DFT results

HSE06 predicts that iron at the carbon position in 4H-SiC (4H polytype, quasi-cubic (k) C site, charge +2, 2 unpaired electrons, Fe relaxed off the site) (remark: from a small supercell, whose images affect the defect strongly) has a length of each of the 2 shortest Fe–Si contacts, counting neighbors of Fe and of its unrelaxed position of 2.15 Å, a Fe–Si stretching force constant for the 2 nearest Si atoms among the neighbors of Fe and of its initial site of 12.5 eV/Å², a Fe–Si distance for the 3rd nearest Si atom among the neighbors of Fe and of its initial site of 2.16 Å, a k$_{stretch}$(Fe–Si) for the 3rd closest Si to Fe among those adjacent to it or to its initial site of 11.3 eV/Å², a d(Fe–C) for the nearest C atom among the neighbours of Fe and of its original site of 2.27 Å and a stretching constant k(Fe–C) for the nearest C among atoms neighboring Fe or its starting site of 2.8 eV/Å².